{"compound": "gaseous Cr(OAc)3⁻", "system": "anion of: tris(acetato)chromium", "method": "ωB97M-V//ωB97X-D3(BJ)", "multiplicity of the most stable spin state": 5}
{"compound": "a-In-Zn-O (cation ratio In:Zn = 1:2)", "system": "Zn atom (bonded to 4 O; 3.43 Å from the defect) at an O vacancy (charge 0; the missing O was bonded to 4 Zn; nearest metals Zn at 1.6 Å, Zn at 1.7 Å, Zn at 1.8 Å, Zn at 2.4 Å and Zn at 3.4 Å)", "method": "LAK on r2SCAN geometries", "remark": "such values missed their lab check; a learned potential made the glass", "⁶⁷Zn quadrupole coupling C_Q (eQV_zz/h) [MHz]": -23.9}
{"compound": "product complex for the gas-phase protonolysis reaction InHCl2 + H2 → InH2Cl + HCl", "system": "spin multiplicity 1", "method": "ωB97X-D3(BJ)", "ΔS with respect to the free reactants at 298 K and 1 bar [J/(mol K)]": -96.8, "Hirshfeld charge of the first reactant fragment [e]": -0.01}
{"compound": "an O vacancy holding one H in amorphous In-Ga-Sn oxide (In:Ga:Sn = 1:1:1)", "system": "mean over sites", "method": "HSE06 (relaxed in HSE06)", "remark": "a learned potential made the glass; not checked against measurements; in r2SCAN it would probably ionise first at some sites", "ΔE‡ of the lowest-barrier hop from H on metal to hydroxyl, defect charge +1 [eV]": 1.25}
{"compound": "free-standing (100) slab of antipolar orthorhombic (Pbca) HfO2 with 6 cation layers", "system": "orientation referred to a 10.0 Å × 5.2 Å × 5.0 Å cell, in-plane strain ε_xx = ε_yy = -3%, uncovered faces", "method": "one-shot HSE06 on r2SCAN+rVV10 orbitals and geometries", "remark": "not checked against measurements; it may have no barrier to the lower form; only metastable; the k-mesh can miss a band edge", "ionisation energy on the higher-vacuum-level side [eV]": 8.53, "surface ionization potential on the side where the vacuum level lies lower [eV]": 8.48, "electron affinity (E_vac − E_C), higher-E_vac face [eV]": 3.13, "electron affinity χ at the face with the lower vacuum level [eV]": 3.08}
{"compound": "amorphous In-Ga oxide (In:Ga = 1:1)", "system": "Ga atom (bonded to 5 O at 1.85 to 2.20 Å), defect-free, quenched sample 6", "method": "r2SCAN with semicore states", "remark": "such values missed their lab check; a learned potential made the glass", "C_Q(⁷¹Ga) [MHz]": 23.1}
{"compound": "Mg at the (21-31) twin boundary in hcp Ru", "system": "substituting for Ru, 3.21 solute atoms per nm²", "method": "PBEsol + Landauer transport", "remark": "the same calculation in r2SCAN missed its lab check on pure metals' clean boundaries; the solute changed the boundary's structure; may not be converged", "additional specific resistance due to the solute [fΩ m²]": 0.193, "AR [fΩ m²]": 0.960, "mean electron reflection probability [%]": 59.2, "Landauer–Büttiker conductance per unit area [×10¹⁵ S/m²]": 0.6159}
{"compound": "reaction Hf(cyclo[C(CH2)CHCHCHCH])* → Hf* + cyclo[C(CH2)CHCHCHCH]* on Si-terminated HfSi(210) (axes b < c < a)", "method": "optB88-vdW//rev-vdW-DF2", "remark": "this method puts whole depositions too far uphill", "reaction energy E_rxn, non-interacting separate adsorbates [eV]": 1.71}
{"compound": "free-standing (001) slab of antipolar orthorhombic (Pbca) ZrO2 with 6 cation layers", "system": "10.1 × 5.3 × 5.1 Å cell setting, bare surfaces, 2 Zr replaced by Al in the 2nd cation layer and 1 O removed from the slab per 53 Å² cell", "method": "PBEsol on r2SCAN+rVV10 geometries", "remark": "the same calculation in r2SCAN+rVV10 missed its lab check; includes a lasting rearrangement of the host; the doped film is only metastable with the dopants in the middle; includes a rearrangement of a face with the dopants in the middle", "dopant segregation energy referenced to the central layers of the film (negative values favour segregation) [eV per Al]": -0.722}
{"compound": "Pd2Al3", "space_group": "P-3m1", "system": "free-standing (11-20) nanofilm (thickness 0.21 nm), 1 atom thick, at 300 K, current in the [1-100] direction", "method": "PBEsol + non-self-consistent spin-orbit coupling on rescaled r2SCAN geometries", "remark": "not checked against measurements", "ballistic conductance per unit width [G₀/nm]": 2.76, "Sharvin conductance per unit cross section G_Sh/A [×10¹⁵ S/m²]": 1.02, "(G_bal/A)/(G_bal/A)_bulk": 1.80, "conductivity normalised by its bulk value at the same constant τ": 1.33}
{"compound": "amorphous 3:1:1 indium-gallium-zinc oxide", "system": "O atom (neighbours In at 2.09 Å (which has 6 O), In at 2.12 Å (6 O), In at 2.15 Å (6 O)), pristine structure from quench run 5, 1 eV line broadening, absolute energy scale set by the measured peak of ZnO", "method": "r2SCAN with half a core hole", "remark": "such values missed their lab check; a learned potential made the glass", "O K-edge absorption onset at a cross section of 0.25 Mb [eV]": 531.23, "normalized first moment of the O K-edge XAS spectrum over 528–548 eV [eV]": 538.43, "energy of the 1st of 2 peaks in the oxygen K-edge X-ray absorption spectrum [eV]": 533.1, "energy of the 2nd of 2 peaks in the O K-edge XANES [eV]": 538.7}
{"compound": "adsorbed N atom on α-cristobalite SiO2(101) with 4.9 NH2 per square nanometre", "system": "coverage of 0.61 nm⁻²", "method": "HSE06-D3//r2SCAN+rVV10", "remark": "not checked against measurements; the surface is metastable, as it has a lower form; at best metastable, as a reacted form is lower in r2SCAN+rVV10", "adsorption energy, negative when adsorption is favourable [eV]": -0.39, "adsorption energy per half N2 molecule consumed, free N2 as reference [eV]": 4.52}
{"compound": "EtOH adsorbed on Ge(111), with one H on each top Ge atom", "system": "coverage 0.80 per nm², intact", "method": "ωB97M-V//r2SCAN+rVV10", "remark": "not checked against measurements", "adsorption energy, negative when adsorption is favourable [eV]": -0.26}
{"compound": "hydroxylated bixbyite In2O3(111) (3.4 bridging OH per nm²) with adsorbed Si2H6", "system": "not dissociated, surface concentration 0.56E14 cm-2", "method": "r2SCAN+rVV10", "remark": "not checked against measurements; at best metastable, as a reacted form is lower in r2SCAN+rVV10; a bond of the surface opens", "adsorption energy, negative when adsorption is favourable [eV]": -0.79}
{"compound": "monoclinic ZrO2", "space_group": "P21/c", "system": "La on Zr's site next to N on O's site, charge -1, spin 1/2, on the O site with 4 Zr at a mean 2.21 Å, about C1 symmetry, nucleus: O with 4 Zr at 2.12 to 2.36 Å, 2.6 Å from the atom with the most spin", "method": "DD-PBE0 on HSE06 geometries", "remark": "this charge is never the stable one", "isotropic ¹⁷O HFCC [MHz]": -14.2, "¹⁷O dipolar hyperfine coupling T (A∥ = a_iso + 2T) [MHz]": -5.83, "¹⁷O NQCC [MHz]": -0.86, "N↑ − N↓ in the atom's Voronoi cell [electrons]": 0.033}
{"compound": "NbAs", "space_group": "I41md", "system": "free-standing (001) nanofilm (thickness 2.95 nm), thickness: 20 atomic layers, termination: asymmetric (Nb on top), top-side adsorbate: ordered H at 8.3 atoms/nm², temperature: 300 K, transport axis: in-plane <100> with the higher conductance", "method": "r²SCAN", "remark": "not checked against measurements; magnetic here, unlike the bulk, perhaps spuriously; its moments are unsure; functionals differ widely on its moments; not relaxed again in its lowest spin state; another spin state competes", "width-normalized ballistic conductance at ΔE_F = -0.2 eV [G₀/nm]": 11.8, "width-normalized ballistic conductance at ΔE_F = -0.1 eV [G₀/nm]": 10.2, "width-normalized ballistic conductance at ΔE_F = +0.1 eV [G₀/nm]": 6.01, "width-normalized ballistic conductance at ΔE_F = +0.2 eV [G₀/nm]": 6.64}
{"compound": "amorphous 3:2:1 indium-gallium-zinc oxide", "system": "O atom (bonded to 3 In and 1 Ga at 1.90 to 2.32 Å), quenched sample no. 4, free of defects", "method": "LAK on r2SCAN geometries", "remark": "such values missed their lab check; a learned potential made the glass", "¹⁷O NMR quadrupolar coupling parameter C_Q [MHz]": 4.39}
{"compound": "Si-I", "system": "Ge(Si)–N(Si) center, spin magnetic moments of 1 and 0 μB in charge states 0 and -1, respectively", "method": "r2SCAN + one-dimensional multiphonon theory with HSE06 coupling", "remark": "such values missed their lab check badly, and real capture can be far faster", "electron capture cross section by direct multiphonon emission at 300 K for the defect in charge state 0 [cm²]": 3.2e-14}
{"compound": "tetragonal BaTiO3", "system": "point defect Ir(Ti)", "method": "r2SCAN with HSE06 band edges", "remark": "the perfect host is probably unstable at 0 K; spin-orbit coupling matters here, and is left out; less sure for a partly filled d or f shell; a charge may not be stable; the host's gap is unsure", "(+2/+1) double donor level above the valence band [eV]": 1.52, "(+2/+1) double donor level below the conduction band [eV]": 1.78, "(+1/0) donor level above the valence band [eV]": 1.71, "(+1/0) donor level below the conduction band [eV]": 1.60, "(0/-1) acceptor level above the valence band [eV]": 1.77, "(0/-1) acceptor level below the conduction band [eV]": 1.54}
{"compound": "amorphous Si2N2O with 1.7 NH2, 3.4 OH and 3.4 NH per nm²", "system": "etch step (*N)(*O)2Si(NH2) + HF(g) + NH3(g) → (*O)2SiF(NH2) + *NH + NH3(g) (HF breaking the Si-N back bond, with NH3 as the proton's relay), at the Si that starts bonded to O at 1.63, O at 1.64, N at 1.71 and N at 1.72 Å, whose 1.72 Å bond breaks, 1.18 nm² cell", "method": "HSE06-D3(BJ)//r2SCAN+rVV10", "remark": "its edge-sharing tetrahedra may be unusually reactive; one patch of a glass that a learned potential made; one site of one small amorphous model; the surface is metastable, as it has a lower form", "theoretical post-step slab gap (thin slab, incl. surface states, free of gaseous products) [eV]": 5.12, "position of the slab's highest occupied electronic level after the step and loss of any gaseous product (vacuum level set to zero) [eV]": -6.15, "lowest unoccupied eigenvalue of the reacted slab, referenced to the vacuum level, with no gas-phase products present [eV]": -1.03}
{"compound": "gaseous Sc(OH)3", "system": "name: trihydroxoscandium", "method": "G0W0@ωB97X-D3(BJ)//ωB97X-D3(BJ)", "remark": "not checked against measurements", "vertical ionization energy from occupied level 7 (counted from the HOMO, degenerate levels as one) [eV]": 39.2}
{"compound": "cleavage of the Si–Si bond in the Si cluster model Si(SiH3)(OH)2-SiH3 by aqueous HF2⁻", "system": "associative attack at 1 molar etchant, with 6 more water molecules included explicitly", "method": "B3LYP-D4/C-PCM", "remark": "this method missed its lab check", "increase in Gibbs energy at 25 °C across the pair of points setting the barrier in ωB97M-V [kJ/mol]": 66.1}
{"compound": "a-Ga-Zn-O (cation ratio Ga:Zn = 1:1)", "system": "O atom (bonded to 2 Ga and 2 Zn; 2.98 Å from the defect) at an O vacancy holding one H (charge +1; as H on metal; the missing O was bonded to 2 Ga and 1 Zn; nearest metals Ga at 1.8 Å, Zn at 2.0 Å, Ga at 3.1 Å, Ga at 3.5 Å and Zn at 3.6 Å)", "method": "LAK on r2SCAN geometries", "remark": "such values missed their lab check; a learned potential made the glass", "¹⁷O NMR quadrupolar coupling parameter C_Q [MHz]": 1.89}
{"compound": "amorphous 1:3:2 indium-gallium-zinc oxide", "system": "O atom (bonded to 1 In, 1 Ga and 1 Zn; 3.35 Å from the defect) at interstitial H (charge -1; as H on metal; nearest metals Ga at 1.8 Å, In at 1.9 Å, Ga at 3.1 Å, Ga at 3.3 Å and Ga at 3.3 Å)", "method": "r²SCAN", "remark": "such values missed their lab check; a learned potential made the glass; usually not the lowest form at this charge; includes a lasting rearrangement of the glass", "¹⁷O NMR quadrupolar coupling parameter C_Q [MHz]": 4.81, "quadrupolar asymmetry": 0.43}